r2SCAN meta-GGA run on ordered Ga0.75Al0.25As in Fmm2 finished: electron effective mass m* = 0.08 m_e